Relaxed structures from a DFT study of Mn substituting for Si at the coincidence interface of Si-terminated CoSi2(111) with Ta-terminated WC-type TaN(0001)

They can include metastable forms and reference structures, such as a clean host or a free molecule. Learned potentials proposed many of the starting structures, and made any amorphous part.

A periodic cell (Co35MnN36Si69Ta48, net moment 4.2 μB), relaxed in r2SCAN with the first 45 atoms held:
189
Lattice="9.3964 3.255 0 -7.5171 6.51 0 -0.1639 0.9145 26.5371" pbc="T T T"
Si 1.687 0.742 0.128
Si -0.131 4.011 0.103
Si 3.576 4.045 0.129
Si 7.318 3.988 0.099
Si -3.946 4.058 0.101
Si -2.024 7.272 0.135
Si 1.707 7.274 0.096
N 1.868 2.199 21.622
N -0.972 2.737 21.575
N 6.531 3.838 21.599
N 3.727 4.382 21.619
N 0.939 4.903 21.608
N -1.88 5.462 21.583
N -4.708 6.033 21.604
N 5.61 6.568 21.572
N -2.832 8.194 21.626
N 2.803 7.103 21.67
N -0.011 7.632 21.677
N 1.852 9.805 21.669
Ta 0.573 3.221 23.025
Ta 5.259 4.99 23.018
Ta -3.072 6.56 23.031
Ta -2.212 3.837 23.082
Ta 8.086 4.396 23.073
Ta 2.438 5.461 23.113
Ta -0.325 5.97 23.085
Ta -5.94 7.055 23.11
Ta 4.397 7.661 23.074
Ta -1.253 8.77 23.114
Ta 3.425 2.756 23.169
Ta 1.547 8.18 23.328
Si 5.187 3.729 25.204
Si 1.699 3.808 25.207
Si 3.328 7.011 25.234
Si -0.369 7.232 25.238
Si -4.138 7.261 25.209
Si 1.672 10.322 25.232
Si -2.219 3.852 25.54
Co -0.35 2.758 25.626
Co -2.204 6.015 25.647
Co 5.301 6.028 25.629
Co -5.937 5.936 25.697
Co 1.456 6.027 25.702
Co -0.284 9.345 25.703
Co 3.421 2.764 26.134
Si -0.179 1.847 1.577
Si -5.812 5.103 1.586
Si -2.043 5.112 1.583
Si 1.697 5.113 1.59
Si 5.457 5.122 1.577
Si -0.166 8.374 1.591
Si 3.584 1.857 1.793
Co -3.926 4.03 2.348
Co 7.337 4.037 2.348
Co 1.67 0.75 2.381
Co -0.176 4.017 2.351
Co 3.583 4.066 2.384
Co -2.017 7.265 2.389
Co 1.705 7.282 2.353
Si -2.056 2.946 3.163
Si 1.695 2.943 3.164
Si 5.471 2.952 3.161
Si -3.93 6.19 3.164
Si -0.151 6.178 3.167
Si 3.588 6.225 3.158
Si 1.676 9.444 3.164
Si 1.697 0.774 4.688
Si -3.934 4.036 4.669
Si -0.179 4.033 4.674
Si 3.578 4.036 4.691
Si 7.334 4.048 4.672
Si -2.051 7.293 4.697
Si 1.696 7.288 4.676
Co 3.58 6.205 5.446
Co 1.7 2.944 5.454
Co -2.061 2.963 5.466
Co 5.463 2.961 5.451
Co -3.928 6.208 5.452
Co -0.178 6.201 5.461
Co 1.687 9.464 5.453
Si -0.186 1.871 6.22
Si 3.586 1.87 6.225
Si 1.701 5.118 6.219
Si 5.461 5.13 6.238
Si -0.184 8.376 6.228
Si 3.579 8.378 6.179
Si -2.054 5.126 6.26
Si 1.691 2.955 7.746
Si 5.465 2.981 7.739
Si -3.903 6.234 7.74
Si 3.577 6.186 7.739
Si 1.685 9.469 7.743
Si -2.092 2.981 7.761
Si -0.183 6.204 7.758
Co -0.221 1.903 8.543
Co 3.614 1.906 8.544
Co 1.699 5.105 8.529
Co -0.212 8.383 8.541
Co 3.62 8.358 8.463
Co -2.056 5.143 8.588
Co 5.441 5.132 8.571
Si -5.817 7.291 9.112
Si 1.714 7.303 9.191
Si 7.321 4.044 9.308
Si -3.901 4.049 9.377
Si -0.195 4.074 9.388
Si 3.565 4.054 9.353
Si -2.068 7.289 9.394
Si 3.621 8.352 10.712
Si -0.2 1.9 10.79
Si 3.558 1.885 10.798
Si 1.697 5.138 10.781
Si 5.423 5.139 10.829
Si -0.222 8.437 10.783
Mn -2.066 5.158 11.02
Co -5.861 7.282 11.313
Co 1.731 7.359 11.438
Co 7.259 3.985 11.726
Co 3.504 4.125 11.819
Co -3.901 3.932 11.91
Co -0.072 4.134 11.93
Co -2.184 7.366 11.996
Si -0.101 6.437 12.069
Si -1.949 2.823 12.213
Si 5.323 3.025 12.181
Si 3.542 6.326 12.187
Si 1.769 9.536 12.228
Si 1.723 2.782 12.252
Si -4.218 6.188 12.26
Ta 5.32 4.943 14.146
Ta 3.457 2.77 14.291
Ta 8.124 4.365 14.324
Ta 2.448 5.434 14.317
Ta -5.954 7.111 14.265
Ta 0.553 3.293 14.43
Ta -2.216 3.902 14.404
Ta -0.381 5.97 14.435
Ta -3.096 6.567 14.443
Ta 4.384 7.66 14.351
Ta 1.554 8.107 14.351
Ta -1.199 8.685 14.361
N 3.744 4.378 15.745
N 1.875 2.213 15.796
N -0.984 2.743 15.844
N 6.56 3.844 15.768
N -4.717 6.019 15.818
N 5.602 6.555 15.789
N 2.806 7.068 15.813
N -2.811 8.192 15.836
N 1.868 9.79 15.783
N 0.915 4.905 15.872
N -1.906 5.472 15.911
N -0.003 7.623 15.861
Ta 3.433 2.755 17.247
Ta 5.303 4.922 17.215
Ta -5.97 7.092 17.249
Ta 0.61 3.286 17.281
Ta -2.219 3.83 17.28
Ta 8.125 4.375 17.252
Ta 2.491 5.461 17.259
Ta -0.325 6.006 17.306
Ta -3.155 6.559 17.292
Ta 4.359 7.633 17.258
Ta 1.554 8.175 17.276
Ta -1.266 8.727 17.27
N 1.869 2.204 18.715
N -0.963 2.742 18.718
N 6.555 3.84 18.702
N 3.741 4.379 18.703
N 0.931 4.921 18.727
N -1.895 5.465 18.732
N -4.724 6.01 18.717
N 5.61 6.547 18.703
N 2.798 7.093 18.73
N -0.01 7.641 18.742
N -2.836 8.19 18.724
N 1.861 9.8 18.724
Ta 5.3 4.922 20.146
Ta 3.427 2.755 20.181
Ta 0.612 3.29 20.163
Ta -2.213 3.836 20.16
Ta 8.119 4.371 20.17
Ta 2.491 5.468 20.183
Ta -0.321 6.009 20.189
Ta -3.15 6.557 20.168
Ta -5.973 7.093 20.181
Ta 4.36 7.644 20.172
Ta 1.549 8.179 20.229
Ta -1.27 8.721 20.187

A periodic cell (Co35MnN36Si69Ta48, net moment 4.7 μB), relaxed in r2SCAN with the first 45 atoms held:
189
Lattice="9.3964 3.255 0 -7.5171 6.51 0 -0.1639 0.9145 26.5371" pbc="T T T"
Si 1.687 0.742 0.128
Si -0.131 4.011 0.103
Si 3.576 4.045 0.129
Si 7.318 3.988 0.099
Si -3.946 4.058 0.101
Si -2.024 7.272 0.135
Si 1.707 7.274 0.096
N 1.868 2.199 21.622
N -0.972 2.737 21.575
N 6.531 3.838 21.599
N 3.727 4.382 21.619
N 0.939 4.903 21.608
N -1.88 5.462 21.583
N -4.708 6.033 21.604
N 5.61 6.568 21.572
N -2.832 8.194 21.626
N 2.803 7.103 21.67
N -0.011 7.632 21.677
N 1.852 9.805 21.669
Ta 0.573 3.221 23.025
Ta 5.259 4.99 23.018
Ta -3.072 6.56 23.031
Ta -2.212 3.837 23.082
Ta 8.086 4.396 23.073
Ta 2.438 5.461 23.113
Ta -0.325 5.97 23.085
Ta -5.94 7.055 23.11
Ta 4.397 7.661 23.074
Ta -1.253 8.77 23.114
Ta 3.425 2.756 23.169
Ta 1.547 8.18 23.328
Si 5.187 3.729 25.204
Si 1.699 3.808 25.207
Si 3.328 7.011 25.234
Si -0.369 7.232 25.238
Si -4.138 7.261 25.209
Si 1.672 10.322 25.232
Si -2.219 3.852 25.54
Co -0.35 2.758 25.626
Co -2.204 6.015 25.647
Co 5.301 6.028 25.629
Co -5.937 5.936 25.697
Co 1.456 6.027 25.702
Co -0.284 9.345 25.703
Co 3.421 2.764 26.134
Si -0.199 1.814 1.577
Si -2.062 5.081 1.584
Si 1.68 5.08 1.592
Si 5.44 5.089 1.579
Si -0.185 8.34 1.593
Si 3.565 8.327 1.588
Si 3.556 1.811 1.794
Co -3.949 3.992 2.35
Co 7.315 3.997 2.349
Co 1.642 0.71 2.386
Co -0.198 3.98 2.352
Co 3.563 4.024 2.384
Co -2.041 7.226 2.393
Co 1.682 7.242 2.357
Si -2.082 2.901 3.155
Si 1.67 2.898 3.164
Si 5.445 2.906 3.165
Si -3.961 6.144 3.17
Si -0.179 6.134 3.167
Si 3.562 6.18 3.162
Si 1.649 9.397 3.172
Si -3.985 3.955 4.674
Si -0.227 3.952 4.677
Si 3.536 3.953 4.695
Si 7.291 3.961 4.673
Si -5.874 7.201 4.693
Si -2.104 7.205 4.704
Si 1.65 7.207 4.683
Co -2.113 2.871 5.454
Co 1.651 2.86 5.452
Co 5.42 2.867 5.456
Co -3.992 6.117 5.46
Co -0.229 6.114 5.462
Co 3.529 6.119 5.454
Co 1.636 9.371 5.464
Si -0.239 1.778 6.218
Si 3.534 1.777 6.215
Si -2.114 5.031 6.244
Si 1.646 5.027 6.231
Si 5.406 5.032 6.235
Si -0.235 8.277 6.25
Si 3.521 8.283 6.22
Si 1.615 2.833 7.742
Si 5.409 2.841 7.747
Si 3.501 6.056 7.746
Si -2.157 2.845 7.752
Si -4.006 6.083 7.753
Si -0.265 6.085 7.76
Si 1.615 9.331 7.757
Co -0.301 1.756 8.537
Co 3.535 1.767 8.519
Co 1.608 4.992 8.53
Co 3.495 8.211 8.534
Co -2.141 4.99 8.575
Co 5.377 4.991 8.562
Co -0.256 8.247 8.575
Si -5.891 7.171 9.124
Si -4.027 3.899 9.323
Si 7.243 3.899 9.333
Si -2.142 7.164 9.329
Si -0.261 3.913 9.373
Si 3.473 3.917 9.357
Si 1.613 7.136 9.364
Si -0.301 1.723 10.79
Si 3.501 1.722 10.771
Si -2.217 4.941 10.828
Si 5.356 4.948 10.817
Si 3.471 8.215 10.787
Si -0.266 8.259 10.82
Mn 1.619 4.937 10.902
Co -5.914 7.143 11.325
Co 7.168 3.801 11.805
Co -3.992 3.85 11.768
Co 3.508 3.919 11.837
Co -2.152 7.094 11.77
Co -0.344 3.82 11.916
Si -0.275 6.029 11.883
Co 1.574 7.223 11.906
Si -2.183 2.657 12.193
Si 5.246 2.769 12.207
Si -4.205 6.073 12.246
Si 3.53 6.121 12.17
Si 1.663 2.634 12.254
Si 1.718 9.469 12.274
Ta 5.331 4.946 14.125
Ta 3.45 2.79 14.328
Ta 8.14 4.402 14.317
Ta 2.452 5.453 14.341
Ta -5.94 7.127 14.264
Ta 4.396 7.661 14.308
Ta 0.571 3.349 14.411
Ta -2.202 3.929 14.366
Ta -0.315 6.028 14.361
Ta -3.075 6.617 14.42
Ta 1.576 8.151 14.424
Ta -1.192 8.715 14.385
N 1.877 2.231 15.8
N -0.964 2.779 15.832
N 6.583 3.867 15.77
N 3.76 4.396 15.76
N -4.698 6.032 15.795
N 5.621 6.572 15.759
N 2.824 7.091 15.83
N -2.804 8.221 15.843
N 1.879 9.827 15.802
N 0.928 4.94 15.867
N -1.881 5.5 15.869
N 0.013 7.647 15.882
Ta 5.318 4.94 17.212
Ta -5.957 7.109 17.249
Ta 4.375 7.65 17.248
Ta 3.442 2.77 17.255
Ta 0.62 3.306 17.274
Ta -2.206 3.851 17.26
Ta 8.136 4.399 17.252
Ta 2.506 5.479 17.265
Ta -0.317 6.025 17.293
Ta -3.142 6.572 17.278
Ta 1.567 8.195 17.294
Ta -1.256 8.743 17.277
N 1.875 2.216 18.716
N -0.956 2.757 18.713
N 6.564 3.854 18.703
N 3.75 4.392 18.704
N 0.936 4.934 18.724
N -1.886 5.476 18.722
N -4.714 6.021 18.711
N 5.621 6.561 18.696
N 2.81 7.105 18.734
N -0.004 7.65 18.745
N -2.828 8.199 18.725
N 1.87 9.816 18.728
Ta 5.305 4.93 20.145
Ta 3.431 2.761 20.182
Ta 0.616 3.297 20.161
Ta -2.209 3.843 20.154
Ta 8.123 4.379 20.169
Ta 2.495 5.474 20.185
Ta -0.317 6.015 20.186
Ta -3.145 6.562 20.164
Ta -5.968 7.099 20.181
Ta 4.367 7.65 20.169
Ta 1.553 8.185 20.233
Ta -1.266 8.727 20.188

A periodic cell (Co35MnN36Si69Ta48, net moment 3.9 μB), relaxed in r2SCAN with the first 45 atoms held:
189
Lattice="9.3964 3.255 0 -7.5171 6.51 0 -0.1639 0.9145 26.5371" pbc="T T T"
Si 1.687 0.742 0.128
Si -0.131 4.011 0.103
Si 3.576 4.045 0.129
Si 7.318 3.988 0.099
Si -3.946 4.058 0.101
Si -2.024 7.272 0.135
Si 1.707 7.274 0.096
N 1.868 2.199 21.622
N -0.972 2.737 21.575
N 6.531 3.838 21.599
N 3.727 4.382 21.619
N 0.939 4.903 21.608
N -1.88 5.462 21.583
N -4.708 6.033 21.604
N 5.61 6.568 21.572
N -2.832 8.194 21.626
N 2.803 7.103 21.67
N -0.011 7.632 21.677
N 1.852 9.805 21.669
Ta 0.573 3.221 23.025
Ta 5.259 4.99 23.018
Ta -3.072 6.56 23.031
Ta -2.212 3.837 23.082
Ta 8.086 4.396 23.073
Ta 2.438 5.461 23.113
Ta -0.325 5.97 23.085
Ta -5.94 7.055 23.11
Ta 4.397 7.661 23.074
Ta -1.253 8.77 23.114
Ta 3.425 2.756 23.169
Ta 1.547 8.18 23.328
Si 5.187 3.729 25.204
Si 1.699 3.808 25.207
Si 3.328 7.011 25.234
Si -0.369 7.232 25.238
Si -4.138 7.261 25.209
Si 1.672 10.322 25.232
Si -2.219 3.852 25.54
Co -0.35 2.758 25.626
Co -2.204 6.015 25.647
Co 5.301 6.028 25.629
Co -5.937 5.936 25.697
Co 1.456 6.027 25.702
Co -0.284 9.345 25.703
Co 3.421 2.764 26.134
Si -0.172 1.84 1.577
Si -5.807 5.096 1.587
Si -2.037 5.106 1.583
Si 1.703 5.106 1.589
Si 5.464 5.114 1.577
Si -0.16 8.365 1.59
Si 3.594 1.847 1.793
Co -3.92 4.021 2.347
Co 7.345 4.028 2.347
Co 1.679 0.742 2.381
Co -0.169 4.009 2.352
Co 3.592 4.056 2.383
Co -2.007 7.255 2.391
Co 1.712 7.27 2.354
Si -2.048 2.936 3.155
Si 1.706 2.934 3.16
Si 5.481 2.942 3.162
Si -3.921 6.181 3.162
Si -0.141 6.167 3.171
Si 3.597 6.213 3.16
Si 1.686 9.431 3.157
Si -3.924 4.021 4.669
Si -0.163 4.014 4.676
Si 3.599 4.018 4.691
Si 7.353 4.027 4.671
Si -5.802 7.266 4.687
Si -2.03 7.274 4.7
Si 1.712 7.265 4.677
Co 1.722 2.926 5.447
Co 1.708 9.437 5.443
Co -2.051 2.946 5.452
Co 5.484 2.94 5.452
Co -3.908 6.192 5.452
Co -0.16 6.178 5.47
Co 3.596 6.183 5.451
Si -0.17 1.85 6.2
Si 3.608 1.852 6.224
Si 1.721 5.094 6.227
Si 5.479 5.106 6.24
Si -0.162 8.354 6.233
Si 3.601 8.356 6.182
Si -2.038 5.103 6.258
Si 1.728 2.923 7.737
Si 5.503 2.946 7.742
Si -3.881 6.208 7.741
Si 3.599 6.152 7.744
Si 1.722 9.432 7.733
Si -2.063 2.951 7.752
Si -0.163 6.175 7.77
Co -0.196 1.865 8.487
Co 3.644 1.873 8.542
Co 1.712 5.072 8.542
Co 3.654 8.332 8.465
Co -2.037 5.109 8.603
Co 5.474 5.09 8.574
Co -0.163 8.358 8.551
Si -5.82 7.279 9.152
Si 1.756 7.274 9.213
Si -3.883 3.993 9.346
Si 3.587 4.022 9.346
Si -0.166 4.016 9.398
Si 7.36 4.016 9.359
Si -2.026 7.269 9.361
Si 3.707 8.328 10.713
Si 3.619 1.825 10.786
Si 1.718 5.113 10.794
Si 5.468 5.063 10.835
Si -0.172 8.368 10.786
Mn -0.182 1.871 10.853
Si -2.026 5.114 10.875
Co -5.742 7.236 11.356
Co 1.835 7.341 11.473
Co -3.797 3.914 11.839
Co 7.21 3.863 11.841
Co 3.528 4.079 11.796
Co -0.148 4.189 11.926
Co -2.074 7.199 11.92
Si 0.027 6.427 12.132
Si -1.947 2.755 12.226
Si 1.731 2.795 12.235
Si 5.289 2.903 12.199
Si 3.645 6.264 12.151
Si 1.822 9.521 12.219
Si -4.112 6.122 12.266
Ta 5.32 4.944 14.127
Ta 3.433 2.792 14.305
Ta 8.135 4.359 14.312
Ta 2.441 5.449 14.288
Ta -5.942 7.112 14.263
Ta 4.39 7.662 14.327
Ta 0.539 3.302 14.408
Ta -2.22 3.904 14.413
Ta 1.547 8.115 14.35
Ta -1.208 8.682 14.371
Ta -0.402 5.977 14.46
Ta -3.1 6.589 14.472
N 3.738 4.389 15.739
N 1.868 2.219 15.794
N -0.988 2.747 15.843
N 6.563 3.851 15.758
N -4.721 6.021 15.817
N 5.597 6.559 15.784
N 2.802 7.073 15.802
N 1.869 9.791 15.783
N 0.911 4.908 15.863
N -1.918 5.475 15.921
N -0.006 7.628 15.869
N -2.819 8.208 15.851
Ta 8.123 4.378 17.25
Ta 5.3 4.926 17.211
Ta -5.974 7.095 17.249
Ta 3.429 2.761 17.25
Ta 0.606 3.289 17.275
Ta -2.223 3.832 17.282
Ta 2.488 5.465 17.251
Ta -0.328 6.009 17.31
Ta -3.16 6.564 17.301
Ta 4.355 7.635 17.253
Ta 1.552 8.178 17.275
Ta -1.269 8.732 17.273
N 1.866 2.207 18.714
N -0.964 2.744 18.717
N 6.554 3.844 18.701
N 3.738 4.384 18.701
N 0.93 4.923 18.725
N -1.897 5.466 18.735
N -4.728 6.011 18.717
N 5.607 6.549 18.701
N 2.797 7.095 18.727
N -0.011 7.644 18.743
N -2.838 8.194 18.728
N 1.859 9.802 18.723
Ta 5.299 4.924 20.145
Ta 3.426 2.757 20.182
Ta 0.611 3.291 20.162
Ta -2.214 3.837 20.16
Ta 8.118 4.372 20.169
Ta 2.49 5.47 20.182
Ta -0.321 6.01 20.19
Ta -3.151 6.558 20.171
Ta -5.975 7.094 20.181
Ta 4.359 7.644 20.171
Ta 1.548 8.18 20.229
Ta -1.27 8.723 20.188

A periodic cell (Co35MnN36Si69Ta48, net moment 3 μB), relaxed in r2SCAN with the first 45 atoms held:
189
Lattice="9.3964 3.255 0 -7.5171 6.51 0 -0.1639 0.9145 26.5371" pbc="T T T"
Si 1.687 0.742 0.128
Si -0.131 4.011 0.103
Si 3.576 4.045 0.129
Si 7.318 3.988 0.099
Si -3.946 4.058 0.101
Si -2.024 7.272 0.135
Si 1.707 7.274 0.096
N 1.868 2.199 21.622
N -0.972 2.737 21.575
N 6.531 3.838 21.599
N 3.727 4.382 21.619
N 0.939 4.903 21.608
N -1.88 5.462 21.583
N -4.708 6.033 21.604
N 5.61 6.568 21.572
N -2.832 8.194 21.626
N 2.803 7.103 21.67
N -0.011 7.632 21.677
N 1.852 9.805 21.669
Ta 0.573 3.221 23.025
Ta 5.259 4.99 23.018
Ta -3.072 6.56 23.031
Ta -2.212 3.837 23.082
Ta 8.086 4.396 23.073
Ta 2.438 5.461 23.113
Ta -0.325 5.97 23.085
Ta -5.94 7.055 23.11
Ta 4.397 7.661 23.074
Ta -1.253 8.77 23.114
Ta 3.425 2.756 23.169
Ta 1.547 8.18 23.328
Si 5.187 3.729 25.204
Si 1.699 3.808 25.207
Si 3.328 7.011 25.234
Si -0.369 7.232 25.238
Si -4.138 7.261 25.209
Si 1.672 10.322 25.232
Si -2.219 3.852 25.54
Co -0.35 2.758 25.626
Co -2.204 6.015 25.647
Co 5.301 6.028 25.629
Co -5.937 5.936 25.697
Co 1.456 6.027 25.702
Co -0.284 9.345 25.703
Co 3.421 2.764 26.134
Si -0.176 1.839 1.575
Si -5.81 5.096 1.586
Si -2.039 5.105 1.582
Si 1.7 5.105 1.589
Si 5.46 5.114 1.576
Si -0.163 8.366 1.59
Si 3.588 1.846 1.792
Co -3.922 4.021 2.347
Co 7.34 4.029 2.346
Co 1.673 0.741 2.381
Co -0.173 4.008 2.351
Co 3.586 4.055 2.383
Co -2.011 7.257 2.389
Co 1.708 7.272 2.354
Si -2.051 2.936 3.16
Si 1.699 2.932 3.163
Si 5.476 2.943 3.159
Si -3.925 6.18 3.156
Si -0.146 6.168 3.166
Si 3.593 6.214 3.154
Si 1.679 9.433 3.16
Si -3.927 4.02 4.669
Si -0.171 4.014 4.676
Si 3.587 4.014 4.691
Si 7.344 4.03 4.668
Si -5.813 7.266 4.688
Si -2.036 7.275 4.696
Si 1.705 7.27 4.676
Co 5.477 2.941 5.447
Co -3.917 6.194 5.441
Co 3.589 6.181 5.44
Co 1.695 9.443 5.449
Co -2.054 2.943 5.462
Co 1.708 2.923 5.454
Co -0.165 6.179 5.463
Si -0.179 1.849 6.219
Si 3.598 1.854 6.22
Si -2.045 5.106 6.246
Si 1.713 5.094 6.223
Si 5.469 5.107 6.236
Si -0.173 8.353 6.231
Si 3.593 8.357 6.171
Si 1.702 2.92 7.745
Si 5.487 2.95 7.734
Si -3.899 6.209 7.727
Si 3.585 6.158 7.733
Si 1.696 9.439 7.739
Si -2.074 2.961 7.762
Si -0.165 6.179 7.76
Co 3.628 8.333 8.44
Co -0.215 1.86 8.542
Co 3.629 1.877 8.534
Co 1.709 5.074 8.534
Co -2.05 5.123 8.585
Co 5.465 5.101 8.567
Co -0.185 8.349 8.55
Si -5.798 7.249 9.141
Si 1.746 7.275 9.242
Si -0.182 4.033 9.347
Si 3.585 4.029 9.336
Si 7.33 4.001 9.322
Si -3.899 4.007 9.358
Si -2.056 7.277 9.357
Si -0.208 1.883 10.784
Si 3.573 1.863 10.784
Si 1.705 5.089 10.789
Si 5.473 5.095 10.83
Mn 3.661 8.344 10.759
Si -0.195 8.36 10.793
Si -2.06 5.125 10.852
Co -5.844 7.332 11.348
Co 1.761 7.299 11.523
Co 7.255 3.901 11.766
Co -0.193 4.11 11.806
Co 3.54 4.089 11.794
Co -3.775 3.929 11.877
Co -2.123 7.225 11.919
Si -0.063 6.348 12.076
Si 1.707 2.842 12.237
Si 5.317 2.929 12.175
Si 3.638 6.267 12.158
Si 1.796 9.522 12.22
Si -1.94 2.743 12.252
Si -4.171 6.179 12.261
Ta 5.323 4.935 14.132
Ta 3.441 2.787 14.294
Ta 8.128 4.353 14.337
Ta 2.456 5.448 14.31
Ta -5.954 7.126 14.262
Ta 4.388 7.672 14.311
Ta 0.539 3.314 14.416
Ta -2.216 3.902 14.419
Ta -0.383 5.979 14.448
Ta 1.548 8.111 14.358
Ta -1.209 8.682 14.364
Ta -3.097 6.584 14.458
N 3.744 4.385 15.744
N 1.867 2.221 15.791
N -0.986 2.745 15.847
N 6.56 3.846 15.769
N -4.719 6.023 15.811
N 5.598 6.562 15.78
N 2.805 7.075 15.807
N -2.818 8.204 15.847
N 1.869 9.793 15.79
N 0.917 4.912 15.871
N -1.912 5.476 15.918
N -0.003 7.628 15.869
Ta 3.431 2.76 17.248
Ta 5.302 4.927 17.213
Ta -5.972 7.096 17.248
Ta 4.357 7.637 17.25
Ta 0.608 3.29 17.278
Ta -2.221 3.833 17.282
Ta 8.123 4.378 17.256
Ta 2.491 5.465 17.256
Ta -0.326 6.009 17.309
Ta -3.158 6.563 17.296
Ta 1.554 8.179 17.278
Ta -1.268 8.731 17.273
N 1.867 2.207 18.715
N -0.964 2.744 18.719
N 6.554 3.843 18.703
N 3.74 4.383 18.702
N 0.93 4.923 18.727
N -1.896 5.467 18.734
N -4.727 6.012 18.715
N 5.608 6.55 18.701
N 2.799 7.096 18.729
N -0.01 7.643 18.744
N -2.837 8.193 18.726
N 1.861 9.802 18.726
Ta 5.299 4.924 20.145
Ta 3.426 2.757 20.181
Ta 0.612 3.291 20.163
Ta -2.214 3.837 20.16
Ta 8.118 4.372 20.17
Ta 2.491 5.47 20.183
Ta -0.321 6.01 20.19
Ta -3.151 6.559 20.169
Ta -5.974 7.094 20.181
Ta 4.36 7.645 20.17
Ta 1.549 8.18 20.23
Ta -1.27 8.722 20.188
